| Crystal | Space group | Functional | Volume [Å³ per atom] |
|---|---|---|---|
| Cs12BaSn5I12 | P3m1 | r²SCAN | 53 |